DFT results

* rearranged form of amorphous HfO2 with F, recoil ejection of HfF4 from the surface, kick along the outward normal to the group HfF4 as a whole with ligands that it shared with its neighbours, which has 2 Hf-O and 3 F-Hf bonds to the surface and whose Hf lies 1.90 Å below the highest atom, 1.19 nm² cell at 0 K, one trajectory after a recoil of 11.81 eV: r²SCAN molecular dynamics (remark: may be off, as the trajectory didn't conserve energy well; a learned potential made the glass) z(20.04 fs) − z(0) for HfF4 0.57 angstrom, z(38.04 fs) − z(0) for HfF4 1.00 angstrom, z(65.04 fs) − z(0) for HfF4 1.52 angstrom, z(100.95 fs) − z(0) for HfF4 2.02 angstrom, z(150.57 fs) − z(0) for HfF4 2.52 angstrom, z(220.09 fs) − z(0) for HfF4 3.02 angstrom